Simulation summary

rev-vdW-DF2 run on loss of one H atom from adsorbed Ru(CH2CHCHCH2)(CO)3 to the Ru(0001) surface, leaving Ru(CH2CHCHCH)(CO)3* and H*, at a CH2CHCHCH2 precoverage of 1.9 per nm², A = 1.59 nm² (remark: this method missed its lab check on clean surfaces' barriers) finished: E_TS − E(gas-phase reactant) = -3.71 eV, transition-state destabilisation relative to the clean surface, both energies referenced to the gas (positive = less stable) = 0.22 eV
rev-vdW-DF2 run on the reaction Rh(C2H4)2(Cp)* → Rh(C2H4)(Cp)* + C2H4* on Rh(100) (remark: this method missed its lab check; an earlier saddle may be higher) finished: E_TS − E(gas-phase reactant) = -3.38 eV
rev-vdW-DF2 run on CH3CH(CH3)OH* dissociating into CH3CH(CH2)OH* and H* on Mo (110) precovered with 1.1 methylbenzene per square nanometre, A = 1.75 nm² (remark: this method missed its lab check on clean surfaces' barriers; any barrier to entering the layer is left out) finished: E_TS − E(gas-phase reactant) = -0.14 eV
optB88-vdW//rev-vdW-DF2 run on conversion of adsorbed CH3OH to adsorbed CH2OH plus adsorbed hydrogen on Ir(211) covered beforehand by 1.6 hfac per nm², 1.82 nm² cell, hfac: hexafluoroacetylacetonate (remark: the same calculation in rev-vdW-DF2 missed its lab check on clean surfaces' barriers; any barrier to entering the layer is left out) finished: E_TS − E(gas-phase reactant) = -0.84 eV
RPBE//rev-vdW-DF2 run on the reaction Ru(Me-amd)2(CO)2* → Ru(Me-amd)2(CO)* + CO* on Al-terminated RuAl(100) precovered with 14.9 Al per nm², 1.61 nm² cell, Me-amd: N,N'-dimethylacetamidinate (remark: the saddle has no imaginary mode on a rigid slab; the surface itself rearranges; the layer is metastable; an earlier saddle may be higher) finished: E_TS − E(gas-phase reactant) = 2.11 eV
rev-vdW-DF2 run on the reaction Si2Cl6* → 2 SiCl3* on Si-terminated C54-TiSi2(111) precovered with 3.7 CH3CH(CH3)O per nm², 1.36 nm² cell (remark: this method missed its lab check on clean surfaces' barriers; the barrier may be too high, as the path starts above the reactants' lowest state; the surface itself rearranges; the layer rearranges into a higher form than its reference, and a lower one may exist; only an estimate, as no saddle converged) finished: E_TS − E(gas-phase reactant) = 1.29 eV